Computed values

Within BLYP, TlPbI₃ (thallium lead iodide) (Cmcm) is found to have an E_form of -0.73 eV atom⁻¹.